- CoCu$_{2}$ (I4/mmm, No. 139): PET-OMat-S (machine-learned potential) bulk elastic modulus 160 GPa
- Zn5S2Se2Te (R3m), (11-20) surface, 6.0 Å film: DFT-PBE calculated minimum direct energy gap 2.503 eV
- O$_{2}$Sn, P atom occupying an O lattice site in a sheet, 12.5% P doping: LAK total spin magnetic moment of the cell 1 Bohr magnetons, maximum atom-resolved spin moment 0.325 Bohr magnetons
- ordered GeS$_{0.5}$Te$_{0.5}$ (Cm, No. 8), In atom occupying a Ge lattice site (site 1 of 2), 1 of 18 replaced: DFT-PBEsol calculated gap between the highest occupied and lowest unoccupied levels 0.000 eV
- hcp Ag, substitutional In impurity, 4.17% In doping: DFT (LDA) N(E) within ~0.4 eV of E$_{F}$ 0.297 states/eV per atom
- ordered Hf$_{0.5}$Ti$_{0.5}$Si$_{2}$ (110) surface (F222, No. 22), t$_{film}$ = 6.3 Å: DFT-PBEsol nearest-neighbor distance averaged over all atoms 2.483 Å, slab thickness between the outermost nuclei 5.614 Å, minimum atomic pair distance r$_{min}$ 2.416 Å
- ordered InP$_{0.6}$As$_{0.4}$ (100) surface (I$\bar{4}$m2, No. 119), t$_{film}$ = 4.2 Å: DFT-PBEsol CBM depth below vacuum 3.64 eV
- CGeSi$_{2}$ (R3m, No. 160), neutral Ge-site vacancy, calculated in a cell of 28 atoms: DFT-PBEsol N(E) within ~0.4 eV of E$_{F}$ 0.165 states/eV per atom